DFT results

DD-PBE0 gives fluorine incorporated in place of oxygen in an amorphous In-Zn-O network (In-to-Zn ratio of 1 to 1) (O site originally coordinated by three Zn (1.93, 1.95, 2.18 Å) and one In (2.05 Å), EF at the CBM, relative to ½F2 and ½O2) (remark: a learned potential made the glass; not checked against measurements; one site in one model; includes a lasting rearrangement of the glass) a formation energy (charge -1) of 3.28 eV.

RPBE//rev-vdW-DF2 gives SiH2CH2CHCH2 adsorption on Si-terminated MnP-type RhSi(011), axes ordered b < a < c (remark: the same calculation in rev-vdW-DF2 missed its lab check) a formation energy (against CH4(g), SiH4(g) and H2(g)) of 2.73 eV.